Nb$_{4}$SnBa$_{6}$O$_{18}$ (space group R$\bar{3}$m), small electron polaron by r²SCAN → polaron self-trapping energy 0.57 eV, E$_{c}$ − E$_{t}$ 1.48 eV, lattice distortion energy 0.91 eV
ScBaRbSi$_{3}$O$_{9}$ (space group P2$_{1}$/c), small electron polaron by r²SCAN → polaron self-trapping energy 0.37 eV, E$_{c}$ − E$_{t}$ 1.64 eV, lattice distortion energy 1.27 eV
ordered Mg$_{0.5}$Cd$_{0.25}$Zn$_{0.25}$O (space group I$\bar{4}$2m), small electron polaron by r²SCAN (remark: no self-trapped carrier was found) → polaron self-trapping energy 0.00 eV
β-BaHfP$_{2}$O$_{8}$, self-localized hole by r²SCAN (remark: The perfect crystal gains by a distortion that a defect or a carrier set off in another calculation, so it is probably unstable at 0 K, and these numbers are for the undistorted form) → polaron self-trapping energy 1.18 eV, level position above the VBM 2.83 eV, lattice distortion energy 1.60 eV, hopping energy barrier E$_{hop}$ 0.11 eV
SrZn$_{2}$As$_{2}$O$_{8}$ (space group P2$_{1}$/c), small electron polaron by r²SCAN → polaron self-trapping energy 0.45 eV, E$_{c}$ − E$_{t}$ 2.93 eV, lattice distortion energy 2.48 eV
Sn7GeO16 (space group Immm), self-trapped electron by r²SCAN (remark: no self-trapped carrier was found) → polaron self-trapping energy 0.00 eV
ReBa$_{2}$LiN$_{4}$ (space group P2$_{1}$/m), self-localized hole by r²SCAN → polaron self-trapping energy 0.25 eV, level position above the VBM 0.61 eV, lattice distortion energy 0.36 eV
Ti$_{4}$Lu$_{2}$O$_{11}$ (space group C2/c), small electron polaron by r²SCAN → polaron self-trapping energy 0.57 eV, E$_{c}$ − E$_{t}$ 1.44 eV, lattice distortion energy 0.87 eV
strontium cyanate (space group R3c), small electron polaron by r²SCAN → polaron self-trapping energy 0.60 eV, E$_{c}$ − E$_{t}$ 1.90 eV, lattice distortion energy 1.30 eV
barium tetragermanate-type BaSi$_{4}$O$_{9}$ (space group P321), small electron polaron by r²SCAN → polaron self-trapping energy 0.01 eV
ordered Ba$_{0.25}$Sr$_{0.75}$O (space group Cmmm), small electron polaron by r²SCAN (remark: no self-trapped carrier was found) → polaron self-trapping energy 0.00 eV
ordered Ga$_{0.5}$Al$_{0.5}$Sb (space group R3m), small electron polaron by r2SCAN+rVV10 (remark: no self-trapped carrier was found) → polaron self-trapping energy 0.00 eV